| compound | case | method | remark | result |
|---|---|---|---|---|
| SiO₂(101) surface in the α-cristobalite phase with a silanol number of 4.9 OH/nm² (single silanols) | etch step (*O)3Si(CF3) + HF(g) + H2O(g) → (*O)2SiF(CF3) + *OH + H2O(g) (HF breaking the Si-O back bond, with H2O as the proton's relay), 1.63 nm² cell | HSE06-D3(BJ)//r²SCAN+rVV10 with a CCSD(T) cluster correction | not checked against measurements | co-adsorption energy of the two reactant molecules (negative if bound) -1.19 eV; E(separated products) − E(separated reactants) 1.00 eV |
| Si(100)-(2×1), with one OH and one H on each dimer, and every OH on the same side of the row | etch step (*Si)2(*SiH)Si(OH) + H2O(g) + H2O(g) → (*Si)(*SiH)Si(OH)2 + *SiH + H2O(g) (H2O breaking the Si-Si back bond, with a second H2O as the proton's relay), 1.18 nm² cell | ωB97M-V//r²SCAN+rVV10 with a CCSD(T) cluster correction | not checked against measurements | co-adsorption energy of both molecules before reaction (negative if bound) -1.20 eV; E_rxn, isolated reactants to isolated products -0.38 eV; reaction energy before product desorption, relative to the separated reactants -0.92 eV |
| hydrogen-passivated Ge(100)-2×1 surface with one hydrogen atom on each dimer atom | etch step (*Ge)2GeF2 + HF(g) + H2O(g) → (*Ge)GeF3 + *GeH + H2O(g) (HF breaking the Ge-Ge back bond, with H2O as the proton's relay; once the site has reacted with 1 HF), 1.28 nm² cell | HSE06-D3(BJ)//r²SCAN+rVV10 | not checked against measurements | co-adsorption energy of the two reactant molecules (negative if bound) -0.87 eV; E(separated products) − E(separated reactants) 0.06 eV; energy of the adsorbed products relative to the separated reactants -0.26 eV; E_des of the gaseous product 0.32 eV |
| AlN(10-10), with one NH2 on each top Al and one H on each top N | reaction N-AlEt2* + NH3 + NH3 → N-AlEt(NH2)* + C2H6 + NH3 (co-reactant's ligand exchange; following N-H* + AlEt3 → N-AlEt2* + C2H6; the grafted Al is bonded to one N and one NH2 of the surface), 0.93 nm² cell | ωB97M-V//r²SCAN+rVV10 | not checked against measurements | co-adsorption energy of both molecules before reaction, negative if bound -0.82 eV; energy of reaction between isolated reactants and isolated products -0.63 eV; ΔE_rxn from the separated reactants to the separated products, at the most favourable site found -1.23 eV; reaction energy ΔE, separated reactants → adsorbed products (before desorption) -1.47 eV; overall ΔE for desorbing the two volatile by-products 0.84 eV |
| hydroxylated monoclinic HfO₂(1̄11) with 2.3 terminal OH, 2.3 bridging OH and 2.3 H₂O per nm² | etch step *Hf + *OH + HF(g) + H2O(g) → *Hf-F + H2O(g) + H2O(g) (HF turning OH into H2O, with H2O as the proton's relay), 1.31 nm² cell | RPBE//r²SCAN+rVV10 | not checked against measurements | co-adsorption energy of both molecules before reaction (negative if bound) -0.71 eV; E_rxn, isolated reactants to isolated products -0.51 eV; ΔE (separated reactants → separated products, best site) -0.57 eV; reaction energy before product desorption, relative to the separated reactants -1.24 eV |
| Si0.5Ge0.5(100), with OH on each dimer's Si and H on its Ge, on alternate sides of the row | etch step (*Ge)(*GeH)(*Si)Si(OH) + HF(g) + H2O(g) → (*GeH)(*Si)SiF(OH) + *GeH + H2O(g) (HF breaking the Si-Ge back bond, with H2O as the proton's relay), at the Si that starts bonded to O at 1.66, Si at 2.36, Ge at 2.39 and Ge at 2.47 Å, whose 2.39 Å bond breaks, 1.22 nm² cell | RPBE//r²SCAN+rVV10 | not checked against measurements; one random arrangement of the alloy | co-adsorption energy of the two reactant molecules (negative if bound) -0.65 eV; E(separated products) − E(separated reactants) -0.17 eV; energy of the adsorbed products relative to the separated reactants -0.25 eV; E_des of the gaseous product 0.07 eV |
| NH₂/NH-terminated β-Si₃N₄(0001) (6.0 NH₂/nm², 6.0 NH/nm²) | etch step (*N)2(*NH)Si(SH) + HF(g) + H2O(g) → (*N)2(*NH)SiF + H2O(g) + H2S(g) (HF replacing SH, with H2O as the proton's relay), 1.50 nm² cell | HSE06-D3(BJ)//r²SCAN+rVV10 with a CCSD(T) cluster correction | not checked against measurements; a lower adsorbed state, with the proton already passed, may exist | co-adsorption energy of the two reactant molecules (negative if bound) -0.94 eV |
| 4H-SiC(0001), with one OH on each top Si atom | etch step (*C)3Si(OH) + HF(g) + HF(g) → (*C)3SiF + HF(g) + H2O(g) (HF replacing OH, with a second HF as the proton's relay), 0.98 nm² cell | RPBE//r²SCAN+rVV10 | not checked against measurements; on the hexagonally stacked one of this polytype's two terraces | co-adsorption energy of both molecules before reaction (negative if bound) -0.40 eV; E_rxn, isolated reactants to isolated products -0.30 eV; reaction energy before product desorption, relative to the separated reactants -0.63 eV; energy change on desorption of both gaseous products 0.34 eV |